S-substituted monoclinic HfO2(-111) (5.3 S/nm² on O sites, starting from the bare surface), recoil ejection of HfS from the surface, kick along the outward normal to the group HfS as a whole with ligands that it shared with its neighbours, which has 3 Hf-O, 2 Hf-S and 1 S-Hf bonds to the surface and whose Hf lies 1.44 Å below the highest atom, 1.31 nm² cell at 0 K, one trajectory after a recoil of 19.02 eV by r²SCAN molecular dynamics (remark: may be off, as the trajectory didn't conserve energy well) -> potential energy gained by the system at time 13.92 fs 1.72 eV, potential energy gained by the system at time 25.35 fs 3.31 eV, potential energy gained by the system at time 39.99 fs 5.01 eV, potential energy gained by the system at time 56.08 fs 6.78 eV, potential energy gained by the system at time 72.29 fs 8.24 eV, potential energy gained by the system at time 90.06 fs 9.61 eV